formula & space group & case & functional & remark & result \\
\hline
interstitial hydrogen impurity in an asymmetric Σ75 coincidence boundary of fcc copper, (3 -4 0)/(2 -11 10), 52.2° & - & site ranked 107 of 151 from the most stable by a learned potential, 1.04 solute atoms per nm² & PBEsol + Landauer transport & the same calculation in r2SCAN missed its lab check on pure metals' clean boundaries; may depend on the cell's size & excess specific resistance relative to the clean boundary 0.013 fΩ m²; specific resistance (resistance × area) 0.208 fΩ m²; 1 − T̄ (T̄ = mean electron transmission probability) 19.6 %; specific Landauer conductance (per unit area) 0.9404 ×10¹⁵ S/m² \\
freestanding ZrO$_{2}$ membrane with (101) faces and 5 cation layers, derived from the tetragonal P42/nmc polymorph & - & indexed on a 3.6 × 3.6 × 5.2 Å cell, with 4 H2O taken up on each face per 45 Å² cell & r2SCAN on r2SCAN+rVV10 geometries & the same calculation in r2SCAN+rVV10 missed its lab check & surface energy per unit area (mean of both faces, relative to the crystal and free H2O at 0 K) -0.32 J/m^2; mean H$_{2}$O uptake energy per molecule, relative to the adsorbate-free film (negative if downhill) -1.108 eV \\
an isolated pair of neutral Al and Ga atoms & - & lowest electronic state found, relative to the separate atoms & scalar-relativistic LDA & not checked against measurements & pair potential V(r) at r = 1.1 Å 40.34 eV; pair potential V(r) at r = 1.2 Å 26.99 eV; pair potential V(r) at r = 1.3 Å 18.12 eV; pair potential V(r) at r = 1.4 Å 11.97 eV; pair potential V(r) at r = 1.5 Å 7.607 eV; pair potential V(r) at r = 1.6 Å 4.487 eV \\
cluster of 3 Ta atoms on a MoS$_{2}$ monolayer & - & lowest form found, unreacted with the surface & r2SCAN+rVV10 & this method missed its lab check; a much lower form may have been missed; rests on an intact structure that is metastable against reacting with the surface & detachment energy of one atom to an isolated adatom 4.61 eV \\
the reaction H2* → 2 H* on Ru(0001) precovered with 11.8 O per nm² & - & 1.02 nm² cell & RPBE//rev-vdW-DF2 & a stray imaginary mode, so a lower structure may lie near & reaction barrier measured from the adsorbed reactant 0.47 eV \\
180° domain wall on the (11-20) plane in wurtzite Al$_{0.250}$Ga$_{0.750}$N & - & the armchair inversion boundary, one random arrangement of 240 sites & r2SCAN+rVV10 & - & unit-cell parameter a in the single-domain state 3.157 Å; unit-cell parameter c in the single-domain state 5.130 Å \\
gaseous BMe2(OCH2CF3) & - & name: dimethyl(2,2,2-trifluoroethoxy)borane & r2SCAN-D4//ωB97X-D3(BJ) & not checked against measurements & IE_v 10.35 eV; adiabatic ionisation energy 9.58 eV \\
NbNiTe$_{5}$ & Cmcm & r2SCAN structure, axes a < b < c & LAK + Boltzmann transport with a constant mean free path & the same calculation in r2SCAN missed its lab check; without dispersion, so weakly bound layers or chains may lie too far apart; a component's sign depends on the scattering that is assumed; so anisotropic that a polycrystal's value can lie far from the mean & ordinary low-field Hall coefficient R$_{H}$ for B ∥ a at 295 K (negative for electrons) -37.4 ×10⁻¹⁰ m³/C; low-field ordinary Hall constant at 295 K for a field applied along the b direction (positive if hole-like) 3.92 ×10⁻¹⁰ m³/C; weak-field ordinary Hall constant at 295 K for a c-axis field (positive if hole-like) 5.75 ×10⁻¹⁰ m³/C; ordinary R$_{H}$ at 295 K (low-field limit, directional average, negative if electron-like) -9.26 ×10⁻¹⁰ m³/C \\
HfZrO4 & Pc & interstitial O, polar orthorhombic phase, Hf and Zr in alternate (001) planes, charge 0, on the O site with 2 Zr at 2.04 to 2.16 Å and 1 Hf at 2.13 Å, atom: O with 1 O at 1.46 Å, 2 Zr at 2.08 to 2.13 Å and 1 Hf at 2.73 Å, bonded to the defect's own O & r2SCAN & - & ground-state Bader charge of O -0.71 e; change in O Bader charge relative to the perfect crystal 0.61 e \\
aqueous conversion of [Nb(C6H6O7)(OH)3] (distorted octahedral, singlet, ligand bound by 1 alcohol O and 2 carboxyl O, protonated at carboxyl O ×2) to [Nb(C6H6O7)(OH)3(H2O)] (octahedral, singlet, ligand bound by 1 alcohol O and 1 carboxyl O, protonated at carboxyl O ×2) & - & balanced by liquid water; ligand, in any protonation state: citrate & LC-ωPBE-D3(BJ)/SMD//B3LYP-D4 with no outer waters & not checked against measurements & standard free energy change ΔG° at 25 °C 14.5 kJ mol⁻¹ \\
rearranged form of bare C54-TiSi2(001), after adsorbing 15.3 Cl per nm² & - & 1.57 nm² cell & r2SCAN+rVV10 & a rebuilt layer, which a real surface needn't reach & mean net atomic charge (Bader) before modification, surface Ti that gains 1 added Cl neighbours 1.26 e; average Bader charge on surface Ti atoms with 1 added Cl, after surface modification 1.34 e; starting mean length of the surviving Ti–Si back bonds at surface Ti to which 1 added Cl will be bonded 2.680 Å; d$_{bb}$(Ti–Si), mean over intact back bonds, after modification, surface Ti bonded to 1 added Cl 2.732 Å \\
non-crystalline Ga$_{2}$O$_{3}$ & - & Ga atom (bonded to 6 O; 2.88 Å from the defect) at interstitial H (charge -1; as a hydroxyl; nearest metals Ga at 2.4 Å, Ga at 2.7 Å, Ga at 2.8 Å, Ga at 2.9 Å and Ga at 3.1 Å) & r2SCAN & such values missed their lab check; a learned potential made the glass; metals trap two of the electrons, and in HSE06 such forms are almost never as stable as charge +1 & ⁷¹Ga quadrupolar coupling constant C_Q 6.0 MHz; η (EFG) 0.68 \\
gas-phase abstraction Pt(acac)2 + H → Pt(CH3C(O)CHC(CH2)O)(acac) + H2 & - & acac: acetylacetonate & ωB97M-V//ωB97X-D3(BJ) & this method missed its lab check on transition metals' reaction enthalpies & reaction enthalpy ΔH$_{r}$ (298 K) -35.8 kJ mol⁻¹; Δ$_{r}$G(100 °C, 1 bar) -45.1 kJ mol⁻¹; Δ$_{r}$G(200 °C, 1 bar) -48.2 kJ mol⁻¹; Δ$_{r}$G(300 °C, 1 bar) -51.3 kJ mol⁻¹; Δ$_{r}$G(400 °C, 1 bar) -54.6 kJ mol⁻¹ \\
aqueous species AsO$_{2}$(C$_{2}$H$_{3}$O$_{2}$)(OH)⁻ & - & distorted tetrahedral, singlet, ligand bound by 1 carboxyl O; ligand, in any protonation state: acetate & ωB97M-V/SMD//B3LYP-D4 with no outer waters & - & Wiberg bond index between As and the carboxyl O of the ligand 0.54; WBI for the terminal As–oxo bond 1.15; As-OH bond order (Wiberg) 0.72 \\
gaseous ZnMe(NC4H8) & - & name: methyl(pyrrolidino)zinc & PBE0-D3(BJ)//ωB97X-D3(BJ) & not checked against measurements & IE_v 7.30 eV; adiabatic ionisation energy 6.89 eV \\
slab model of the orthorhombic Pca21 HfO$_{2}$ (111) surface (free-standing, 2 cation layers) & - & polar axis c, with 1 × (F⁻ added on the positive face and O replaced by F on the negative face) per 45 Å² cell & r2SCAN+rVV10 & not checked against measurements & mean bond length in cation plane 1 from the P+ surface 2.105 Å; mean bond length in cation plane 2 from the P+ surface 2.102 Å \\